Relaxed structures from a DFT study of Na on Al's site at the threading edge (a-type) dislocation in AlN (P63mc)

They can include metastable forms and reference structures, such as a clean host or a free molecule. Learned potentials proposed many of the starting structures, and made any amorphous part.

The defect in the dipole's cell (Al339N340Na, charge -1, net moment 1 μB), relaxed in r2SCAN:
680
Lattice="26.4386 0 -0.0002 1.6211 26.9622 -0.0001 0 0 9.9566" pbc="T T T"
Al 21.055 19.021 0.006
N 8.999 9.056 1.822
N 22.238 16.176 1.832
N 23.602 18.966 1.827
N 18.893 0.201 1.893
N 22.177 0.16 1.9
N 25.464 0.237 1.896
N 2.349 0.404 1.895
N 15.556 0.392 1.899
N 5.669 0.581 1.897
N 12.244 0.578 1.898
N 8.958 0.664 1.899
N 20.554 2.821 1.893
N 23.793 2.825 1.894
N 0.62 2.916 1.895
N 17.301 2.911 1.896
N 3.934 3.083 1.896
N 13.992 3.096 1.899
N 7.292 3.295 1.9
N 10.64 3.307 1.901
N 18.997 5.521 1.893
N 22.179 5.472 1.891
N 25.368 5.507 1.892
N 2.152 5.624 1.896
N 15.788 5.65 1.899
N 5.442 5.84 1.904
N 12.5 5.877 1.908
N 8.981 6.246 1.932
N 20.662 8.182 1.883
N 23.728 8.166 1.882
N 17.622 8.294 1.885
N 26.785 8.251 1.882
N 3.348 8.436 1.88
N 14.64 8.487 1.882
N 6.229 8.724 1.857
N 11.774 8.769 1.857
N 22.207 10.865 1.873
N 25.197 10.906 1.873
N 19.228 10.961 1.877
N 1.706 11.09 1.876
N 16.296 11.167 1.881
N 4.61 11.346 1.872
N 13.393 11.395 1.873
N 7.501 11.607 1.859
N 10.495 11.624 1.859
N 20.743 13.603 1.865
N 23.699 13.551 1.86
N 26.618 13.74 1.869
N 17.844 13.854 1.879
N 3.082 13.997 1.875
N 14.924 14.059 1.878
N 6.005 14.22 1.871
N 11.994 14.248 1.872
N 8.998 14.304 1.87
N 25.114 16.362 1.852
N 19.389 16.534 1.877
N 1.554 16.654 1.872
N 16.459 16.731 1.881
N 4.492 16.861 1.875
N 13.508 16.901 1.878
N 7.486 16.972 1.876
N 10.506 16.985 1.877
N 21.039 19.173 1.853
N 26.377 19.297 1.863
N 18.087 19.384 1.887
N 2.885 19.493 1.874
N 15.098 19.549 1.88
N 5.915 19.617 1.879
N 12.053 19.647 1.882
N 8.983 19.67 1.881
N 24.022 21.767 1.895
N 27.368 22.022 1.888
N 16.887 22.139 1.897
N 4.17 22.194 1.887
N 7.367 22.299 1.888
N 10.541 22.326 1.889
N 13.706 22.272 1.891
N 22.143 24.445 1.91
N 25.487 24.503 1.897
N 2.394 24.698 1.892
N 18.744 24.655 1.898
N 15.436 24.839 1.893
N 5.691 24.864 1.892
N 8.947 24.961 1.893
N 12.182 24.954 1.894
N 20.168 21.919 2.183
Al 22.248 17.897 2.447
Al 22.586 20.489 2.429
Al 25.811 21.03 2.448
Al 18.439 21.163 2.436
Al 18.913 2.005 2.47
Al 22.171 1.962 2.474
Al 25.439 2.035 2.474
Al 2.307 2.195 2.475
Al 15.612 2.182 2.474
Al 5.642 2.381 2.475
Al 12.287 2.38 2.475
Al 8.968 2.476 2.475
Al 20.577 4.616 2.476
Al 23.779 4.619 2.477
Al 0.563 4.707 2.477
Al 17.367 4.706 2.477
Al 3.834 4.869 2.48
Al 14.104 4.883 2.481
Al 7.187 5.081 2.502
Al 10.747 5.098 2.499
Al 19.106 7.315 2.481
Al 22.19 7.265 2.479
Al 25.283 7.299 2.48
Al 1.916 7.413 2.483
Al 16.057 7.443 2.483
Al 4.918 7.605 2.485
Al 13.075 7.639 2.486
Al 7.755 7.911 2.489
Al 10.265 7.943 2.495
Al 20.691 9.972 2.479
Al 23.713 9.954 2.478
Al 26.723 10.041 2.479
Al 17.701 10.091 2.481
Al 3.241 10.233 2.478
Al 14.765 10.289 2.479
Al 6.143 10.501 2.474
Al 11.868 10.541 2.476
Al 9.003 10.755 2.474
Al 22.207 12.643 2.473
Al 19.23 12.748 2.477
Al 25.203 12.685 2.474
Al 1.702 12.883 2.475
Al 16.32 12.972 2.478
Al 4.609 13.135 2.475
Al 13.405 13.184 2.477
Al 7.522 13.359 2.478
Al 10.485 13.375 2.479
Al 23.718 15.31 2.466
Al 20.727 15.373 2.471
Al 26.629 15.525 2.469
Al 17.861 15.662 2.477
Al 3.083 15.792 2.474
Al 14.937 15.856 2.478
Al 6.017 15.995 2.478
Al 11.989 16.024 2.478
Al 9.001 16.075 2.478
Al 25.072 18.134 2.454
Al 19.497 18.358 2.472
Al 1.47 18.45 2.471
Al 16.549 18.532 2.476
Al 4.433 18.647 2.474
Al 13.555 18.69 2.475
Al 7.463 18.754 2.476
Al 10.515 18.767 2.476
Al 2.606 21.264 2.463
Al 15.264 21.338 2.462
Al 5.798 21.399 2.47
Al 12.113 21.434 2.473
Al 8.963 21.456 2.473
Al 23.827 23.583 2.456
Al 20.381 23.741 2.451
Al 27.209 23.803 2.464
Al 17.049 23.922 2.457
Al 4.081 23.978 2.468
Al 7.34 24.088 2.471
Al 10.564 24.117 2.472
Al 13.787 24.061 2.47
Al 22.147 26.27 2.467
Al 25.449 26.312 2.469
Al 18.806 26.446 2.456
Al 2.34 26.487 2.471
Al 15.49 26.631 2.47
Al 5.662 26.657 2.471
Al 8.95 26.759 2.472
Al 12.209 26.752 2.472
N 7.721 7.829 4.343
N 10.294 7.847 4.345
N 9.005 10.725 4.331
N 20.709 15.34 4.347
N 23.728 15.282 4.339
N 22.231 17.843 4.306
N 25.08 18.1 4.323
N 18.912 2.035 4.384
N 22.171 1.983 4.385
N 25.442 2.061 4.383
N 2.31 2.225 4.384
N 15.608 2.218 4.385
N 5.647 2.41 4.389
N 12.28 2.41 4.391
N 8.967 2.5 4.391
N 20.579 4.632 4.38
N 23.779 4.634 4.38
N 0.561 4.725 4.381
N 17.37 4.725 4.383
N 3.831 4.892 4.386
N 14.107 4.906 4.388
N 7.206 5.117 4.393
N 10.731 5.13 4.396
N 19.111 7.314 4.373
N 22.191 7.267 4.372
N 25.28 7.3 4.371
N 1.903 7.407 4.37
N 16.071 7.433 4.372
N 4.888 7.582 4.363
N 13.108 7.613 4.365
N 23.715 9.945 4.365
N 20.688 9.962 4.366
N 26.73 10.028 4.365
N 17.695 10.073 4.368
N 3.248 10.213 4.366
N 14.761 10.267 4.369
N 6.148 10.474 4.356
N 11.865 10.511 4.356
N 22.206 12.627 4.357
N 19.214 12.724 4.362
N 25.217 12.666 4.357
N 1.72 12.861 4.363
N 16.307 12.949 4.369
N 4.626 13.113 4.363
N 13.392 13.161 4.365
N 7.531 13.338 4.354
N 10.479 13.354 4.354
N 26.646 15.501 4.353
N 17.853 15.64 4.368
N 3.097 15.77 4.364
N 14.927 15.836 4.369
N 6.026 15.979 4.363
N 11.981 16.008 4.365
N 9.001 16.062 4.363
N 19.501 18.336 4.364
N 1.47 18.429 4.361
N 16.55 18.519 4.371
N 4.433 18.636 4.368
N 7.462 18.748 4.37
N 13.55 18.679 4.372
N 10.512 18.761 4.371
N 22.613 20.524 4.375
N 25.805 21.035 4.382
N 18.421 21.176 4.379
N 2.601 21.271 4.379
N 15.255 21.337 4.374
N 5.795 21.407 4.378
N 12.109 21.438 4.378
N 8.96 21.462 4.377
N 23.834 23.599 4.387
N 20.367 23.768 4.393
N 27.211 23.828 4.381
N 4.082 24.002 4.381
N 17.036 23.954 4.379
N 7.341 24.107 4.381
N 10.562 24.133 4.381
N 13.781 24.079 4.382
N 22.141 26.29 4.389
N 25.452 26.339 4.386
N 2.345 26.519 4.383
N 18.801 26.497 4.375
N 5.666 26.686 4.384
N 15.482 26.665 4.385
N 8.951 26.783 4.385
N 12.205 26.776 4.386
Al 5.432 5.847 4.941
Al 12.518 5.881 4.94
Al 8.992 6.3 4.862
Al 9.001 8.998 4.943
Al 23.567 18.921 4.929
Al 24.009 21.769 4.948
Al 18.886 0.226 4.963
Al 22.164 0.172 4.959
Al 25.461 0.261 4.96
Al 2.349 0.432 4.961
Al 15.558 0.42 4.962
Al 5.672 0.604 4.96
Al 12.247 0.598 4.961
Al 8.962 0.681 4.96
Al 20.552 2.836 4.962
Al 23.789 2.84 4.961
Al 0.618 2.938 4.96
Al 17.301 2.93 4.96
Al 3.933 3.108 4.959
Al 13.996 3.117 4.96
Al 7.294 3.321 4.953
Al 10.643 3.327 4.954
Al 19.002 5.528 4.961
Al 22.178 5.48 4.962
Al 25.363 5.516 4.961
Al 2.142 5.635 4.957
Al 15.8 5.657 4.957
Al 20.663 8.18 4.965
Al 23.727 8.165 4.965
Al 26.782 8.246 4.965
Al 17.625 8.286 4.966
Al 3.343 8.422 4.965
Al 14.648 8.47 4.966
Al 6.233 8.691 4.957
Al 11.771 8.731 4.958
Al 19.22 10.948 4.967
Al 22.205 10.857 4.966
Al 25.203 10.896 4.966
Al 1.716 11.074 4.965
Al 16.288 11.149 4.966
Al 4.623 11.324 4.963
Al 13.383 11.373 4.965
Al 7.515 11.579 4.962
Al 10.486 11.596 4.963
Al 23.704 13.538 4.964
Al 20.731 13.588 4.966
Al 26.631 13.723 4.962
Al 17.833 13.839 4.964
Al 3.098 13.977 4.963
Al 14.914 14.043 4.967
Al 6.021 14.2 4.965
Al 11.984 14.23 4.967
Al 9.001 14.29 4.965
Al 22.233 16.158 4.954
Al 25.116 16.344 4.956
Al 19.389 16.52 4.961
Al 1.56 16.634 4.961
Al 16.457 16.724 4.969
Al 4.499 16.846 4.966
Al 13.505 16.889 4.969
Al 7.49 16.963 4.967
Al 10.506 16.976 4.968
Al 21.084 19.118 4.985
Al 26.343 19.272 4.961
Al 18.11 19.387 4.977
Al 2.869 19.482 4.967
Al 15.108 19.544 4.973
Al 5.91 19.615 4.967
Al 12.059 19.644 4.969
Al 8.984 19.67 4.968
Al 27.355 22.035 4.957
Al 4.164 22.208 4.963
Al 16.869 22.158 4.971
Al 7.367 22.311 4.964
Al 10.545 22.335 4.965
Al 13.714 22.278 4.966
Al 22.131 24.454 4.966
Al 25.48 24.524 4.958
Al 2.39 24.723 4.961
Al 18.714 24.717 4.97
Al 5.692 24.887 4.962
Al 15.437 24.86 4.965
Al 8.951 24.978 4.963
Al 12.187 24.968 4.963
Al 19.884 22.114 5.102
N 6.229 8.724 6.836
N 11.774 8.769 6.835
N 8.999 9.057 6.8
N 7.501 11.607 6.837
N 10.495 11.625 6.837
N 20.743 13.604 6.843
N 23.699 13.55 6.837
N 26.619 13.738 6.847
N 6.005 14.22 6.849
N 8.998 14.304 6.848
N 22.239 16.173 6.808
N 25.117 16.357 6.832
N 23.617 18.941 6.789
N 26.38 19.296 6.843
N 18.088 19.394 6.844
N 18.889 0.201 6.88
N 22.172 0.155 6.87
N 25.463 0.236 6.873
N 2.349 0.404 6.872
N 15.554 0.399 6.872
N 5.669 0.581 6.875
N 12.242 0.581 6.876
N 8.958 0.664 6.877
N 20.554 2.821 6.872
N 23.792 2.824 6.871
N 0.62 2.915 6.873
N 17.301 2.912 6.875
N 3.933 3.083 6.875
N 13.991 3.098 6.876
N 7.292 3.295 6.878
N 10.64 3.307 6.879
N 18.997 5.521 6.871
N 22.179 5.472 6.869
N 25.368 5.506 6.87
N 2.152 5.624 6.874
N 15.788 5.651 6.877
N 5.442 5.84 6.882
N 12.499 5.877 6.886
N 8.981 6.246 6.911
N 20.662 8.183 6.861
N 23.728 8.166 6.86
N 26.785 8.25 6.86
N 17.622 8.294 6.863
N 3.348 8.436 6.858
N 14.64 8.488 6.86
N 22.207 10.865 6.851
N 25.197 10.905 6.851
N 19.228 10.961 6.855
N 1.706 11.089 6.854
N 16.297 11.168 6.858
N 4.61 11.345 6.85
N 13.393 11.396 6.851
N 17.845 13.857 6.856
N 3.082 13.997 6.853
N 14.925 14.061 6.855
N 11.994 14.248 6.851
N 19.394 16.542 6.853
N 1.555 16.653 6.85
N 16.46 16.736 6.855
N 4.492 16.86 6.853
N 13.508 16.901 6.856
N 7.487 16.972 6.854
N 10.506 16.984 6.855
N 21.054 19.201 6.857
N 2.887 19.493 6.852
N 5.916 19.617 6.857
N 12.053 19.647 6.86
N 15.097 19.551 6.862
N 8.983 19.67 6.86
N 24.038 21.762 6.87
N 20.011 22.008 6.892
N 27.373 22.023 6.864
N 16.861 22.147 6.858
N 4.171 22.195 6.865
N 7.367 22.299 6.866
N 10.54 22.326 6.866
N 13.702 22.272 6.865
N 22.148 24.431 6.871
N 25.488 24.501 6.875
N 2.395 24.698 6.87
N 18.711 24.684 6.864
N 15.429 24.844 6.872
N 5.691 24.865 6.87
N 8.947 24.961 6.871
N 12.18 24.954 6.872
Al 23.718 15.308 7.444
Al 20.726 15.374 7.449
Al 26.632 15.522 7.448
Al 22.248 17.893 7.417
Al 25.082 18.126 7.437
Al 1.474 18.449 7.449
Al 19.499 18.373 7.445
Al 22.664 20.456 7.411
Al 25.826 21.031 7.428
Al 2.609 21.264 7.441
Al 5.799 21.399 7.448
Al 23.828 23.58 7.441
Al 27.211 23.804 7.443
Al 4.081 23.979 7.446
Al 7.34 24.088 7.449
Al 25.447 26.312 7.445
Al 2.34 26.487 7.448
Al 5.662 26.657 7.449
Al 18.913 2.006 7.455
Al 22.17 1.958 7.451
Al 25.438 2.034 7.451
Al 2.306 2.195 7.453
Al 15.611 2.185 7.455
Al 5.642 2.381 7.453
Al 12.287 2.382 7.454
Al 8.968 2.476 7.454
Al 20.577 4.616 7.455
Al 23.778 4.618 7.454
Al 0.562 4.707 7.455
Al 17.367 4.707 7.457
Al 3.834 4.869 7.458
Al 14.104 4.884 7.46
Al 7.187 5.081 7.48
Al 10.746 5.099 7.477
Al 19.106 7.315 7.459
Al 22.19 7.265 7.457
Al 25.283 7.299 7.458
Al 1.915 7.413 7.461
Al 16.057 7.443 7.462
Al 4.918 7.604 7.463
Al 13.075 7.64 7.464
Al 7.755 7.911 7.467
Al 10.266 7.943 7.473
Al 20.691 9.973 7.457
Al 23.713 9.954 7.456
Al 26.723 10.041 7.457
Al 17.701 10.091 7.459
Al 3.241 10.232 7.456
Al 14.765 10.29 7.457
Al 6.143 10.501 7.453
Al 11.868 10.542 7.454
Al 9.003 10.755 7.452
Al 22.207 12.643 7.451
Al 19.23 12.749 7.455
Al 25.204 12.684 7.452
Al 1.703 12.882 7.453
Al 16.321 12.973 7.455
Al 4.61 13.135 7.454
Al 13.406 13.185 7.455
Al 7.522 13.359 7.457
Al 10.485 13.375 7.457
Al 17.863 15.667 7.451
Al 3.084 15.792 7.452
Al 14.939 15.858 7.456
Al 6.017 15.995 7.456
Al 11.99 16.024 7.457
Al 9.001 16.075 7.457
Al 16.554 18.538 7.46
Al 4.434 18.646 7.453
Al 13.554 18.69 7.456
Al 7.463 18.754 7.454
Al 10.515 18.767 7.455
Al 18.414 21.175 7.497
Al 15.258 21.341 7.46
Al 12.111 21.434 7.452
Al 8.963 21.456 7.451
Al 20.358 23.736 7.491
Al 17.04 23.924 7.453
Al 10.564 24.117 7.451
Al 13.784 24.061 7.451
Al 22.146 26.258 7.454
Al 18.798 26.451 7.466
Al 15.488 26.634 7.451
Al 8.95 26.759 7.45
Al 12.208 26.752 7.451
N 25.281 7.301 9.349
N 1.904 7.408 9.348
N 16.071 7.432 9.35
N 4.888 7.582 9.342
N 13.107 7.613 9.344
N 7.721 7.828 9.321
N 10.294 7.846 9.323
N 23.715 9.945 9.343
N 20.688 9.961 9.345
N 26.731 10.028 9.343
N 17.694 10.072 9.346
N 3.249 10.213 9.344
N 14.76 10.265 9.347
N 6.148 10.474 9.334
N 11.863 10.51 9.335
N 9.004 10.725 9.309
N 22.206 12.624 9.336
N 19.213 12.721 9.34
N 25.218 12.664 9.335
N 1.72 12.861 9.341
N 16.304 12.943 9.346
N 4.625 13.113 9.341
N 13.389 13.158 9.343
N 7.531 13.338 9.332
N 10.478 13.354 9.333
N 20.708 15.334 9.326
N 23.73 15.277 9.317
N 26.645 15.501 9.332
N 17.844 15.625 9.343
N 3.097 15.77 9.342
N 14.919 15.825 9.346
N 6.026 15.979 9.341
N 11.978 16.007 9.343
N 9 16.062 9.341
N 22.249 17.828 9.276
N 25.077 18.104 9.308
N 19.475 18.299 9.337
N 1.471 18.429 9.339
N 4.433 18.636 9.346
N 7.461 18.748 9.348
N 10.509 18.761 9.349
N 22.657 20.522 9.34
N 18.276 21.08 9.344
N 20.423 23.993 9.336
N 18.911 2.036 9.364
N 22.183 1.999 9.362
N 25.445 2.064 9.361
N 2.311 2.226 9.362
N 15.603 2.22 9.366
N 5.647 2.41 9.368
N 12.279 2.41 9.37
N 8.967 2.501 9.369
N 20.579 4.633 9.359
N 23.782 4.639 9.357
N 0.562 4.727 9.359
N 17.369 4.724 9.362
N 3.831 4.892 9.364
N 14.106 4.906 9.367
N 7.206 5.118 9.371
N 10.731 5.13 9.374
N 19.111 7.313 9.351
N 22.191 7.267 9.35
N 16.526 18.484 9.352
N 13.542 18.676 9.35
N 25.818 21.04 9.361
N 2.604 21.271 9.358
N 15.227 21.343 9.364
N 5.795 21.407 9.356
N 12.1 21.44 9.357
N 8.958 21.463 9.356
N 23.84 23.609 9.369
N 27.214 23.831 9.36
N 17.041 23.947 9.367
N 4.083 24.002 9.359
N 7.34 24.108 9.359
N 10.561 24.134 9.36
N 13.778 24.081 9.362
N 22.184 26.345 9.368
N 25.461 26.346 9.363
N 2.347 26.52 9.361
N 18.78 26.505 9.373
N 5.667 26.686 9.363
N 15.479 26.663 9.365
N 8.95 26.784 9.363
N 12.203 26.777 9.364
Na 20.484 21.781 9.727
Al 8.992 6.299 9.84
Al 18.886 0.212 9.926
Al 22.182 0.194 9.939
Al 25.465 0.263 9.937
Al 2.35 0.433 9.939
Al 15.557 0.415 9.941
Al 5.672 0.604 9.939
Al 12.247 0.596 9.939
Al 8.961 0.681 9.938
Al 20.553 2.834 9.938
Al 23.795 2.848 9.94
Al 0.62 2.94 9.939
Al 17.3 2.926 9.937
Al 3.933 3.109 9.937
Al 13.995 3.116 9.938
Al 7.294 3.321 9.931
Al 10.643 3.327 9.932
Al 19.002 5.526 9.939
Al 22.179 5.48 9.94
Al 25.365 5.519 9.939
Al 2.143 5.636 9.935
Al 15.8 5.656 9.935
Al 5.432 5.848 9.919
Al 12.518 5.881 9.919
Al 20.662 8.179 9.944
Al 23.727 8.165 9.943
Al 26.783 8.246 9.943
Al 17.625 8.284 9.944
Al 3.343 8.423 9.944
Al 14.648 8.469 9.944
Al 6.233 8.691 9.935
Al 11.771 8.73 9.936
Al 9.001 8.997 9.922
Al 19.219 10.945 9.945
Al 22.205 10.855 9.944
Al 25.203 10.895 9.944
Al 1.717 11.074 9.943
Al 16.287 11.146 9.944
Al 4.623 11.324 9.942
Al 13.382 11.371 9.944
Al 7.514 11.579 9.941
Al 10.486 11.596 9.941
Al 23.705 13.535 9.942
Al 20.73 13.584 9.944
Al 26.631 13.724 9.941
Al 17.829 13.83 9.942
Al 3.098 13.977 9.942
Al 14.91 14.037 9.945
Al 6.02 14.2 9.944
Al 11.984 14.229 9.945
Al 9.001 14.29 9.943
Al 22.235 16.147 9.934
Al 25.115 16.346 9.934
Al 19.375 16.498 9.939
Al 1.56 16.634 9.94
Al 16.447 16.708 9.947
Al 4.498 16.846 9.945
Al 13.503 16.888 9.946
Al 7.49 16.963 9.945
Al 10.505 16.976 9.946
Al 23.563 18.931 9.919
Al 26.345 19.275 9.939
Al 18.08 19.377 9.948
Al 2.87 19.483 9.945
Al 15.106 19.544 9.942
Al 5.909 19.615 9.946
Al 12.056 19.645 9.946
Al 8.982 19.67 9.946
Al 24.024 21.776 9.929
Al 27.36 22.038 9.938
Al 16.903 22.129 9.939
Al 4.164 22.209 9.942
Al 7.366 22.311 9.943
Al 10.542 22.336 9.944
Al 13.706 22.28 9.945
Al 22.112 24.509 9.929
Al 25.48 24.53 9.934
Al 2.391 24.725 9.939
Al 18.781 24.664 9.93
Al 5.692 24.887 9.94
Al 15.449 24.851 9.938
Al 8.95 24.978 9.941
Al 12.187 24.969 9.941
